First-principles data

Compound; Method; Remark; Result
Sn/Pt(111) (single adatom, B step, triangular microfacet); transition-state theory on r2SCAN+rVV10 with PBEsol's prefactor; "this method missed its lab check on barriers; the slab's magnetism may be an artefact"; "k_terrace per path for hopping (T = 25 °C) 3e+08 s⁻¹; k_terrace per path for hopping (T = 100 °C) 1.7e+09 s⁻¹; k_terrace per path for hopping (T = 250 °C) 1.3e+10 s⁻¹; k_terrace per path for hopping (T = 400 °C) 3.8e+10 s⁻¹"
stepped V(110) surface with a single Mn adatom at a close-packed step; transition-state theory on RPBE with PBEsol's prefactor; "the same calculation in r2SCAN+rVV10 missed its lab check on barriers; functionals disagree on its spin"; "k_terrace per path for hopping (T = 25 °C) 3.7e+09 s⁻¹; k_terrace per path for hopping (T = 100 °C) 1.3e+10 s⁻¹; k_terrace per path for hopping (T = 250 °C) 5.8e+10 s⁻¹"
single Al adatom at an In-substituted A-type step of Al(111), with every second edge atom replaced by In; transition-state theory on RPBE with r2SCAN+rVV10's prefactor; "the same calculation in r2SCAN+rVV10 missed its lab check on barriers; the adatom is metastable, as it's lower once it enters or rearranges the surface; the added element's arrangement is assumed; only a scale, as the barrier is under 3 kT"; "k_terrace per path for hopping (T = 25 °C) 3.5e+11 s⁻¹; k_terrace per path for hopping (T = 100 °C) 5.5e+11 s⁻¹; k_terrace per path for hopping (T = 250 °C) 9.3e+11 s⁻¹; k_terrace per path for hopping (T = 400 °C) 1.3e+12 s⁻¹"
a single Fe adatom at a close-packed step of W(110); transition-state theory on r2SCAN+rVV10; "this method missed its lab check on barriers; the slab's magnetism may be an artefact"; "k_terrace per path for hopping (T = 25 °C) 3800 s⁻¹; k_terrace per path for hopping (T = 100 °C) 210000 s⁻¹; k_terrace per path for hopping (T = 250 °C) 1.9e+07 s⁻¹; k_terrace per path for hopping (T = 400 °C) 2.4e+08 s⁻¹"
stepped Rh(100) surface with a single Co adatom at a close-packed step; transition-state theory on RPBE with PBEsol's prefactor; the same calculation in r2SCAN+rVV10 missed its lab check on barriers; "k_terrace per path for hopping (T = 25 °C) 0.076 s⁻¹; k_terrace per path for hopping (T = 100 °C) 42 s⁻¹; k_terrace per path for hopping (T = 250 °C) 57000 s⁻¹; k_terrace per path for hopping (T = 400 °C) 3.1e+06 s⁻¹"
single Sb atom adsorbed at an A-type, square-microfaceted step of Ir(111); transition-state theory on RPBE with r2SCAN+rVV10's prefactor; the same calculation in r2SCAN+rVV10 missed its lab check on barriers; "k_terrace per path for hopping (T = 25 °C) 1.4e+07 s⁻¹; k_terrace per path for hopping (T = 100 °C) 1.6e+08 s⁻¹; k_terrace per path for hopping (T = 250 °C) 2.5e+09 s⁻¹; k_terrace per path for hopping (T = 400 °C) 1.1e+10 s⁻¹"
Pd/Au(111) (single adatom, B step, triangular microfacet); transition-state theory on r2SCAN+rVV10; this method missed its lab check on barriers; k_terrace per path for hopping (T = 25 °C) 1.1e+11 s⁻¹
single Zn adatom at a close-packed step of fcc Co(100); transition-state theory on r2SCAN+rVV10 with RPBE's prefactor; this method missed its lab check on barriers; "k_terrace per path for hopping (T = 25 °C) 960000 s⁻¹; k_terrace per path for hopping (T = 100 °C) 2e+07 s⁻¹; k_terrace per path for hopping (T = 250 °C) 6.2e+08 s⁻¹; k_terrace per path for hopping (T = 400 °C) 4.2e+09 s⁻¹"
single Zn atom adsorbed at an A-type, square-microfaceted step of Re(0001); transition-state theory on RPBE with r2SCAN+rVV10's prefactor; "the same calculation in r2SCAN+rVV10 missed its lab check on barriers; only a scale, as the barrier is under 3 kT"; "k_terrace per path for hopping (T = 100 °C) 1.1e+11 s⁻¹; k_terrace per path for hopping (T = 250 °C) 2.5e+11 s⁻¹; k_terrace per path for hopping (T = 400 °C) 4e+11 s⁻¹"
Bi/Cu(111) (single adatom, B step, triangular microfacet); transition-state theory on r2SCAN+rVV10; "this method missed its lab check on barriers; only a scale, as the barrier is under 3 kT"; "k_terrace per path for hopping (T = 25 °C) 3.1e+11 s⁻¹; k_terrace per path for hopping (T = 100 °C) 4e+11 s⁻¹; k_terrace per path for hopping (T = 250 °C) 5.2e+11 s⁻¹; k_terrace per path for hopping (T = 400 °C) 6e+11 s⁻¹"
single Cu atom adsorbed at an A-type, square-microfaceted step of Os(0001); transition-state theory on r2SCAN+rVV10; this method missed its lab check on barriers; "k_terrace per path for hopping (T = 25 °C) 3.9e+09 s⁻¹; k_terrace per path for hopping (T = 100 °C) 1.4e+10 s⁻¹; k_terrace per path for hopping (T = 250 °C) 6.1e+10 s⁻¹"
single Cu atom adsorbed at an A-type, square-microfaceted step of Pd(111); transition-state theory on PBEsol; the same calculation in r2SCAN+rVV10 missed its lab check on barriers; "k_terrace per path for hopping (T = 25 °C) 1.7e+10 s⁻¹; k_terrace per path for hopping (T = 100 °C) 4.5e+10 s⁻¹"